A Fe dopant on a Ni site in CoNiSi₄ (P4/mmm) (1 in 4) was studied in GGA-PBEsol, where its a-axis length equals 3.768 Å, its c-axis lattice parameter equals 5.331 Å, its average nearest-neighbor distance at the 8-coordinate dopant site equals 2.288 Å and its lattice volume change on a per-atom basis equals -0.186 %.
A Nb dopant on a W site in HfZrW₄ (F4̄3m) (1 in 16) was studied in GGA-PBE, where its a-axis length equals 7.649 Å, its average nearest-neighbor distance at the 6-coordinate dopant site equals 2.724 Å and its lattice volume change on a per-atom basis equals 0.418 %.
Within GGA-PBEsol, SnGeSi4 (P-1) is found to have an a-axis length of 6.904 Å, a lattice parameter b of 6.910 Å and a c-axis lattice parameter of 6.920 Å.
Within GGA-PBE, Ti₃Ta₃Al₂C₄ (P3m1) is found to have an a-axis length of 3.095 Å and a c-axis lattice parameter of 18.77 Å.
Within GGA-PBE, InGaBi2 (R-3m) is found to have an a-axis length of 4.310 Å, a c-axis lattice parameter of 21.72 Å, a density ρ of 8.591 g/cm3, a mean nearest-neighbour distance of 3.031 Å and a shortest interatomic contact of 2.981 Å.
Mg₃Hf₃Tl₂ (Amm2) was studied in LDA, where its a-axis length equals 4.910 Å, its lattice parameter b equals 6.319 Å and its c-axis lattice parameter equals 10.63 Å.
Pd substituting for Pt (9-fold site) in NbPt2Al3 (Pmc21) (25% Pd) was studied in GGA-PBE, where its a-axis length equals 4.163 Å, its lattice parameter b equals 8.260 Å, its c-axis lattice parameter equals 5.478 Å, its average nearest-neighbor distance at the 9-coordinate dopant site equals 2.763 Å and its lattice volume change on a per-atom basis equals 0.058 %.
Within GGA-PBE, Zn₃SeTe₂ (Cmc2₁) is found to have an a-axis length of 4.262 Å, a lattice parameter b of 22.08 Å and a c-axis lattice parameter of 6.992 Å.
Within GGA-PBEsol, MoCo2 (I41/amd) (under -1.2% of biaxial strain in the (001) plane) is found to have an a-axis length of 4.572 Å and a c-axis lattice parameter of 6.586 Å.
When NbN (cubic, Fm-3m) is measured, the density is 8.47 g/cm³ (298 K). Within GGA-PBE, niobium nitride (I4₁md) is found to have an a-axis length of 2.911 Å, a c-axis lattice parameter of 10.33 Å, a density ρ of 8.112 g/cm3, a mean nearest-neighbour distance of 2.224 Å and a shortest interatomic contact of 2.224 Å.
Within r²SCAN, Ta3W5 (Pmmm) is found to have an a-axis length of 3.211 Å, a lattice parameter b of 4.529 Å, a c-axis lattice parameter of 9.134 Å, a density ρ of 18.28 g/cm3, a mean nearest-neighbour distance of 2.767 Å and a mean interatomic distance between tungsten and its 8 nearest neighbouring atoms of 2.780 Å.
Zn₂SSe (P6₃mc) was studied in GGA-PBEsol, where its a-axis length equals 3.883 Å and its c-axis lattice parameter equals 12.74 Å.